According to PBEsol+SOC, tetragonal Mg2GdPd in #139 has a density of states N(E) averaged over approximately EF ± 0.4 eV of 0.999 states/eV per atom, a largest on-site spin moment of 6.879 μB and a largest magnitude of the atomic orbital moment μL of 0.077 μB.
At the PBEsol level, orthorhombic Ti3MoAlCo in #38 shows a density of states N(E) averaged over approximately EF ± 0.4 eV of 0.798 states/eV per atom, a degree of spin polarisation around EF of 3.82 % and a largest on-site spin moment of 0.462 μB.
According to OFR2, trigonal VSiC2 in #156 (uniaxial strain ∥ [11-20]: -0.5%) has a density of states N(E) averaged over approximately EF ± 0.4 eV of 0.364 states/eV per atom.
At the rev-vdW-DF2 level, orthorhombic W2MoReSe8 in #44 shows a density of states N(E) averaged over approximately EF ± 0.4 eV of 0.225 states/eV per atom.
At the vdW-DF level, tetragonal IrAlO4 in #109 shows a density of states N(E) averaged over approximately EF ± 0.4 eV of 0.328 states/eV per atom.
According to HSE06, orthorhombic Ni5Cu7 in #65 has a density of states N(E) averaged over approximately EF ± 0.4 eV of 0.309 states/eV per atom, a degree of spin polarisation around EF of -20.46 % and a largest on-site spin moment of 0.852 μB.
According to LDA, monoclinic Cs3KO8 in #5 (fixed Cs3RbO8 cell) has a density of states N(E) averaged over approximately EF ± 0.4 eV of 1.294 states/eV per atom.
According to mBEEF, hexagonal NbW3Se6Te2 in #187 (uniaxial strain ∥ [1-100]: -0.8%) has a density of states N(E) averaged over approximately EF ± 0.4 eV of 0.243 states/eV per atom.